{"formula": "Mo(CO)6(ads) on clean Cu(111)", "case": "undissociated, 1.14 molecules/nm²", "xc": "r²SCAN+rVV10", "remark": "at best metastable, as a reacted form is lower in r2SCAN+rVV10", "deformation energy of the surface [eV]": 0.00, "deformation energy of the adsorbate [eV]": 0.01, "interaction energy of the deformed adsorbate and surface [eV]": -0.45, "nonlocal dispersion term of the adsorption energy [eV]": -0.41}
{"formula": "Ru-doped Ir(111) with 0.25 ML Ru substituted in the surface layer", "xc": "GGA-PBEsol", "remark": "the added element's arrangement is assumed", "work function [eV]": 5.51}
{"formula": "zero-bias (short-circuit) capacitor with Ru(0001) contacts on both sides of a P21/c Hf0.5Zr0.5O2(001) layer", "case": "8 cation planes thick, ordered alloy, clamped to the polar phase's lattice, twofold axis a along the polar phase's long axis, hcp Ru strained to fit the film, abrupt single-domain model", "xc": "LDA on r²SCAN+rVV10 geometries", "remark": "not checked against measurements; the electrode is strained by up to 5.9%", "out-of-plane electric field in the film (magnitude) [MV/cm]": 0.0}
{"formula": "orthorhombic Pca2₁ Hf0.5Zr0.5O2", "case": "(111) film, 0% biaxial strain, one Hf16Zr16O64 SQS, lowest-barrier unconstrained switching path found, 32 f.u.", "xc": "r²SCAN+rVV10", "remark": "not checked against measurements", "switching barrier [meV per formula unit]": 57.8}